First-principles data

- amorphous InGaZnO_x (In/Ga/Zn molar ratio 1/1/2), O atom (bonded to 3 In and 1 Zn; 3.25 Å from the defect) at interstitial H (charge -1; as H on metal; nearest metals Zn at 1.7 Å, In at 1.9 Å, Zn at 2.7 Å, Ga at 2.9 Å and Zn at 3.4 Å): LAK on r2SCAN geometries (remark: such values missed their lab check; a learned potential made the glass; usually not the lowest form at this charge; includes a lasting rearrangement of the glass) ¹⁷O NMR quadrupolar coupling parameter C_Q -1.01 MHz
- InGaZnO₄ with an amorphous structure, In atom (bonded to 6 O; 3.84 Å from the defect) at an O vacancy holding one H (charge +1; as H on metal; the missing O was bonded to 1 In and 3 Ga; nearest metals Ga at 2.0 Å, Ga at 2.3 Å, Ga at 2.4 Å, In at 2.5 Å and Ga at 3.7 Å): DFT-r2SCAN (remark: not checked against measurements; a learned potential made the glass; without the cell's charged background, about 0.2 eV higher per unit of positive charge; with the core hole its sign may differ) In 1s BE shift (initial state only) vs. mean In BE of the defect-free film 0.57 eV, initial-state In 1s core-level binding energy shift relative to the same atom in the defect-free structure 0.18 eV